## orthorhombic AuNbRb2S4 (No. 70)
r²SCAN+rVV10 results
CBM effective mass: 1.70 m0

## orthorhombic CdF7MoTl (No. 63)
r²SCAN+U results
CBM effective mass: 4.50 m0

## hexagonal Bi4CaO13Si3 (No. 173)
DFT-r2SCAN results
CBM effective mass: 2.40 m0

## monoclinic Ba3BiO9Ru2 (No. 15)
DFT-r2SCAN results
CBM effective mass: 25.00 m0

## monoclinic Dy2N4SmY (No. 10)
DFT-r2SCAN results
CBM effective mass: 0.19 m0

## rhombohedral CaIPSr (No. 160)
r²SCAN+rVV10 results
CBM effective mass: 0.45 m0

## monoclinic Ca2MgMoO6 (No. 14)
DFT-r2SCAN results
CBM effective mass: 1.90 m0

## monoclinic CoN3Sr (No. 12)
DFT-r2SCAN results
CBM effective mass: 6.30 m0